Computed values

We ran ωB97M-V//ωB97X-D3(BJ) on the gas-phase dissociative electron attachment e⁻ + RhMe(CO) → Rh(CO) + CH3⁻ (remark: not checked against measurements) and found that its Eth (thermochemical, 0 K) is 2.07 eV.
When the gas-phase dissociative ionization e⁻ + PH2(NHMe) → PH(NHMe) + H⁺ + 2 e⁻ is calculated with ωB97M-V//ωB97X-D3(BJ) (remark: not checked against measurements), the Eth (thermochemical, 0 K) is 16.65 eV.
When the electron-impact fragmentation of TiCl2(NH3) gas into the cation TiCl(NH3)⁺ and the atomic anion Cl⁻ is calculated with B2GP-PLYP-D3(BJ)//ωB97X-D3(BJ) (remark: not checked against measurements), the Eth (thermochemical, 0 K) is 7.49 eV.
We ran PBE0-D3(BJ)//ωB97X-D3(BJ) on the gas-phase dissociative electron attachment e⁻ + MoCpF → MoF + Cp⁻ (remark: not checked against measurements) and found that its Eth (thermochemical, 0 K) is 2.18 eV.
When the gas-phase ion-pair formation e⁻ + BMe(NH2)2 → BMe(NH2)⁺ + NH2⁻ + e⁻ is calculated with B2GP-PLYP-D3(BJ)//ωB97X-D3(BJ) (remark: not checked against measurements), the Eth (thermochemical, 0 K) is 10.80 eV.
We ran ωB97M-V//ωB97X-D3(BJ) on dissociative electron attachment to gas-phase CHF=CF forming C2F2⁻ + H (parent molecule: 1,2-difluorovinyl radical) (remark: not checked against measurements) and found that its Eth (thermochemical, 0 K) is 2.12 eV.
When the gas-phase reaction e + BCl2I → BCl2 + I⁺ + 2e is calculated with PBE0-D3(BJ)//ωB97X-D3(BJ) (remark: not checked against measurements), the Eth (thermochemical, 0 K) is 13.77 eV.
When the gas-phase dissociative ionization e⁻ + SiF4(NMe3) → SiF4⁺ + NMe3 + 2 e⁻ is calculated with r2SCAN-D4//ωB97X-D3(BJ) (remark: not checked against measurements), the Eth (thermochemical, 0 K) is 15.25 eV.
We ran B2GP-PLYP-D3(BJ)//ωB97X-D3(BJ) on the gas-phase dissociative ionization e⁻ + AlH2Et → AlH2 + C2H5⁺ + 2 e⁻ (remark: not checked against measurements) and found that its Eth (thermochemical, 0 K) is 11.27 eV.
When the gas-phase reaction e + SnFBr3 → SnBr3 + F⁺ + 2e is calculated with r2SCAN-D4//ωB97X-D3(BJ) (remark: not checked against measurements), the Eth (thermochemical, 0 K) is 21.98 eV.
When the gas-phase ion-pair formation e⁻ + HfI(NMe2)3 → Hf(NMe2)3⁺ + I⁻ + e⁻ is calculated with PBE0-D3(BJ)//ωB97X-D3(BJ) (remark: not checked against measurements), the Eth (thermochemical, 0 K) is 6.53 eV.
We ran r2SCAN-D4//ωB97X-D3(BJ) on the gas-phase ion-pair formation e⁻ + ZnCl(acac) → ZnCl⁻ + acac⁺ (rearranged) + e⁻ (acac: acetylacetonato) (remark: not checked against measurements) and found that its Eth (thermochemical, 0 K) is 10.45 eV.